Calculated properties

With HSE06 hybrid DFT, we obtain for B on Al's site next to interstitial H in wurtzite AlN in P63mc (net spin 1 μB at charge 0 and 0 μB at charge -1, in a metastable form at charge 0) (remark: one charge is never the lowest (negative U); such energies were too low in their lab check) a vertical luminescence energy for conduction-band electron capture, initial defect charge 0 of 2.86 eV, a vertical defect-to-conduction-band transition energy, initial charge -1 of 4.54 eV, a vertical PL energy, valence band hole captured by the defect at q = -1 of 1.06 eV and an E_abs for hole photoemission to the valence band from q = 0 (vertical) of 2.73 eV.
Calculations on the band of the antisymmetric stretch of H bonded to B and Si (mixed with the symmetric stretch of H bonded to B and Si; one mode per cell) at the reacting site after the step B2H6(g) → BH3* + BH3(g) (at the two atoms of one dimer (bare Si and bare Si)) on Si0.25Ge0.75(001)-(2×1) with all other surface sites capped by H (A_cell = 2.5 nm²) with r2SCAN+rVV10 (remark: not checked against measurements; the product may have lower forms) yield a per-cell infrared absorption intensity for light polarized normal to the surface of 2.6 km/mol.
With HSE06 hybrid DFT, we obtain for the O_i–Hf_Al center in alpha-Al2O3 (charge 0, spin 1/2, about C1 symmetry, nucleus: Al with 6 O at 1.84 to 2.00 Å, 1.84 Å from the atom with the most spin) (remark: this charge is never the stable one; the isotropic part lacks core polarization) an isotropic component of the aluminum-27 hyperfine interaction of -15.8 MHz and a ²⁷Al anisotropic hyperfine constant b (A∥ = a + 2b) of 1.01 MHz.
Calculations on Be_Hf in ordered Hf0.5Zr0.5O2 in Cmmm, orthorhombic (Δμi = 0 for all elements, relative to the elemental phases) with rev-vdW-DF2 with HSE06 band edges (remark: not checked against measurements) yield a defect formation energy at mid-gap of 5.41 eV and a defect charge state q (EF at midgap) of -2 e.
Calculations on an O vacancy with added NH near the interface of amorphous SiO2 on amorphous InGaZnO4 (0.7 Å into the amorphous InGaZnO4 from interface 2) with HISS (remark: one site in one model; a lower structure may be missing; not checked against measurements) yield an E_bind (>0 = bound) relative to free NH•, charge +2 before and after of 2.28 eV, a NH binding energy referenced to the free radical (EF at the valence band edge EV of amorphous InGaZnO4, positive if favorable) of 2.28 eV, an energy gained on binding a free NH radical with the Fermi energy at midgap in amorphous InGaZnO4 of 2.28 eV and a binding energy with respect to the gas-phase NH radical (positive when bound) for EF at the conduction band edge of amorphous InGaZnO4 of 5.30 eV.
With ωB97M-V/C-PCM//B3LYP-D4, we obtain for water attack on Ge(OH)3-OH with Ge–O bond rupture under aqueous conditions (model with 3 extra explicit waters, reacting associatively in pure water) (remark: this method missed its lab check) an effective activation Gibbs energy at 25 °C (maximum rise above the lowest preceding minimum, reactants included) of 65.7 kJ mol⁻¹ and a log10 k (Eyring, per bond, k in s⁻¹, 25 °C, pure water) of 1.3.
With DD-PBE0 on HSE06 geometries, we obtain for C on O's site next to Zn on Ga's site in β-Ga2O3 in C2/m (charge 0, spin 1/2, on the Ga site with 4 O at a mean 1.84 Å and the O site with 3 Ga at a mean 1.87 Å, about C1 symmetry, nucleus: Ga with 4 O at 1.81 to 2.00 Å, 2.85 Å from the atom with the most spin) (remark: the isotropic part lacks core polarization) a gallium-69 contact hyperfine constant of 20.6 MHz and an axial hyperfine coupling constant b of ⁶⁹Ga (with A∥ = a + 2b) of 1.50 MHz.
With HSE06 (partly with r2SCAN force constants) + T-matrix and Boltzmann transport, we obtain for Ni_i in cubic In2O3 (1 × 10^20 defects per cm^3, each with charge +2 and 2 unpaired electrons, no phonon scattering by free carriers) (remark: the same calculation in r2SCAN missed its lab check on dopants that give free carriers; the defect's scattering is probably a little low; leaves out scattering by the defect's spin or reorientation) an avg. phonon-defect scattering rate (ΔIFC only, f = 0.5 THz) of 0.029 ns⁻¹, an avg. phonon-defect scattering rate (ΔIFC only, f = 1 THz) of 0.55 ns⁻¹, an avg. phonon-defect scattering rate (ΔIFC only, f = 1.5 THz) of 3.5 ns⁻¹, an avg. phonon-defect scattering rate (ΔIFC only, f = 2 THz) of 15 ns⁻¹, an avg. phonon-defect scattering rate (ΔIFC only, f = 3 THz) of 82 ns⁻¹ and an avg. phonon-defect scattering rate (ΔIFC only, f = 4 THz) of 100 ns⁻¹.
Calculations on the reaction TiH2* + F* + SiH4(g) → TiH3* + SiH3F(g) at a top Ti atom (originally bonded to 4 O and 2 F) on fluorinated anatase TiO2(101), with 10.3 F per nm² (1.16 nm² cell) with RPBE//r2SCAN+rVV10 (remark: not checked against measurements; a state may be metastable) yield a reaction energy of the ligand's uptake of 1.37 eV.
Calculations on the reaction Zn-O + H2 → Zn-H + H-O of one molecule with one Zn-O bond in InGaZnO4 in non-crystalline form (for one 2.05 Å bond chosen for a low-energy transition state, attacked Zn bonded to 4 O, leaving O bonded to 2 Ga and 2 Zn at 99°, 113° and 126° to that bond) with transition-state theory on r2SCAN+rVV10 (remark: not checked against measurements; a learned potential made the glass; other bonds change too; reducing the cations instead may be far more favourable; no tunnelling or back reaction) yield a common logarithm of the preexponential factor A in s⁻¹ (T = 25 °C, zero-point contribution included) of 12.5, a common logarithm of the preexponential factor A in s⁻¹ (T = 400 °C, zero-point contribution included) of 12.2 and a common logarithm of the preexponential factor A in s⁻¹ (T = 900 °C, zero-point contribution included) of 12.0.
With transition-state theory with Eckart tunneling on PBE0-D3(BJ)//ωB97X-D3(BJ), we obtain for the gas-phase reaction Ru(C2H5)Cp(CO)2 + SiF(OH)(OSiH3)2 → Ru(OSiF(OSiH3)2)Cp(CO)2 + C2H6 (second reactant: a molecular model of a silanol beside a fluoride; surface modeled: silica) (remark: not checked against measurements; one step's saddle wasn't found in DFT) a log10 k_HPL at 100 °C (k in cm³/molecule/s) of -33.3, a log10 k_HPL at 200 °C (k in cm³/molecule/s) of -29.9, a log10 k_HPL at 300 °C (k in cm³/molecule/s) of -27.7 and a log10 k_HPL at 400 °C (k in cm³/molecule/s) of -26.1.
With r2SCAN-D4//ωB97X-D3(BJ) (ωB97X-V for some structures), we obtain for the product complex of the gas-phase ligand exchange RuHF4 + AlH3 → RuH2F3 + AlH2F (quartet) (remark: not checked against measurements) a H_rel (298 K, separated reactants as zero) of -195.4 kJ mol⁻¹.
With HSE06 hybrid DFT, we obtain for Ce_Sc in ordered Sc0.125Al0.875N in Cm, monoclinic (atomically ordered alloy, each species in equilibrium with its pure elemental phase) (remark: a hybrid suits this metal reservoir poorly; not checked against measurements) a defect formation energy at mid-gap of 2.19 eV, a defect charge state q (EF at midgap) of 1 e, a charge-state +1 formation energy (EF at the VB maximum) of -0.48 eV and a charge-state 0 formation energy (EF at the VB maximum) of 2.42 eV.
With RPBE//r2SCAN+rVV10, we obtain for the removal of one surface atom as SiF4(g) on F-terminated Si(111) (one F per top Si atom) with 10.4 F per nm² additionally adsorbed (A = 1.15 nm² per surface cell) (remark: not checked against measurements; a rebuilt layer, which a real surface needn't reach; an upper bound) an E_removal (easiest site found, any ligands from the surface) of -0.55 eV.
With PW6B95-D3(BJ)//ωB97X-D3(BJ), we obtain for the gas-phase reaction of Mo(CH2CHCHCH2)2 with H2O giving the oxidative-addition product MoH(CH2CHCHCH2)2(OH) (remark: the same calculation in ωB97M-V missed its lab check on activation energies) an activation enthalpy at 298 K relative to the separated reactants on the triplet surface of 95.8 kJ mol⁻¹.
Calculations on the Nb_Hf–F_O center in monoclinic HfO2 in P21/c, monoclinic (charge 0, spin 1, on the O site with 3 Hf at a mean 2.08 Å, about C1 symmetry, nucleus: Nb with 6 O at 2.09 to 2.27 Å and 1 F at 2.22 Å, part of the defect and with the most spin) with DD-PBE0 on HSE06 geometries (remark: transition-metal guests' couplings missed their lab check; the orbital term is left out, and may be large) yield an axial part (A∥ − A_iso)/2 of the niobium-93 hyperfine tensor of -26.2 MHz.